Calculated properties

Ti in place of Ru at the RuAl(110) / TaN(0001) (WC-type, Ta-terminated) coincidence interface, energetically preferred site, 1.51 nm² of interface per solute atom, 6:10 surface cells matched at 24.7°, mismatch strain of 1.6% and -0.5% taken up by TaN
functional: r²SCAN
remark: an idealized interface, with no sites tried inside the TaN
r_min(Ti–Ru) measured from the solute: 2.61 angstrom
r_min(Ti–Al) measured from the solute: 2.66 angstrom
Bader charge of solute Ti: 1.23 e
Voronoi volume V_V of solute Ti: 14.4 Å³